Calculated properties

Formula & Space group & System & Method & Result \\
\hline
intermetallic V$_{5}$Ru & Cmmm, orthorhombic & ε$_{biax}$ = -1.5% in the (100) plane & r2SCAN meta-GGA & longest V–neighbour distance in the first coordination sphere 2.975 Å; strain component in the direction normal to (100) 1.784 % \\
V$_{2}$B$_{3}$ (vanadium boride) & Cmcm, orthorhombic & - & r2SCAN meta-GGA & longest V–neighbour distance in the first coordination sphere 2.352 Å \\
InVO4 & Cmcm & -1.6% uniaxial strain along [100] & r2SCAN meta-GGA & longest V–neighbour distance in the first coordination sphere 1.767 Å; mean lateral strain ε$_{lat}$ 0.712 % \\
intermetallic Ta$_{2}$NbV$_{3}$Mn$_{6}$ & Cmmm, orthorhombic & ε$_{biax}$ = +1% in the (010) plane & r2SCAN meta-GGA & longest V–neighbour distance in the first coordination sphere 2.540 Å; strain component in the direction normal to (010) -0.899 % \\